| compound | space group | method | remark | result |
|---|---|---|---|---|
| I$_{2}$La$_{2}$O$_{4}$Si | P$\bar{1}$ | r2SCAN+rVV10 | - | C44 9.9 GPa; C55 6.7 GPa; C66 30.7 GPa; C14 -4.9 GPa; C15 2.0 GPa; C16 0.4 GPa |
| Ge$_{7}$Si$_{9}$ | Pm | r²SCAN | - | C44 48.4 GPa; C55 76.7 GPa; C66 76.5 GPa; C15 0.0 GPa; C25 0.0 GPa; C35 0.0 GPa |
| Ba$_{6}$PSn$_{2}$ | P2$_{1}$/c | r²SCAN | - | C46 0.7 GPa |
| Y2Au4Zn3Al | P-4m2 | r²SCAN | elastically unstable | C11 101 GPa; C12 115 GPa; C13 98.8 GPa; C33 144 GPa; C44 33.9 GPa; C66 28.9 GPa |
| F$_{6}$HfSn | P2/c | r2SCAN+rVV10 | - | C11 99.5 GPa; C12 29.1 GPa; C13 61.4 GPa; C22 42.5 GPa; C23 30.9 GPa; C33 177 GPa |
| KLiMn$_{2}$O$_{12}$Si$_{4}$ | C2/m | r2SCAN+U | - | C46 -1.0 GPa |
| Pd$_{3}$Sc$_{2}$Zn | P$\bar{3}$m1 | r²SCAN | - | C11 182 GPa; C12 109 GPa; C13 92.7 GPa; C33 201 GPa; C44 14.9 GPa; C14 7.9 GPa |
| F$_{6}$InV | R$\bar{3}$ | r2SCAN+U | - | C11 53.9 GPa; C12 -12.8 GPa; C13 25.9 GPa; C33 84.9 GPa; C44 49.7 GPa; C14 -24.4 GPa |
| C$_{17}$H$_{14}$N$_{2}$O | P$\bar{1}$ | r2SCAN+rVV10 | - | C45 -0.1 GPa; C46 1.1 GPa; C56 -1.4 GPa |
| C$_{4}$H$_{6}$N$_{6}$O$_{3}$ | C2/c | r2SCAN+rVV10 | - | C11 43.2 GPa; C12 17.0 GPa; C13 6.2 GPa; C22 39.7 GPa; C23 14.1 GPa; C33 18.8 GPa |
| CaGaInIr | C2/m | r²SCAN | - | C44 62.6 GPa; C55 38.4 GPa; C66 30.2 GPa; C15 1.7 GPa; C25 1.6 GPa; C35 -7.3 GPa |
| Rh$_{3}$Si$_{5}$Y$_{2}$ | C2/c | r²SCAN | - | C46 -8.5 GPa |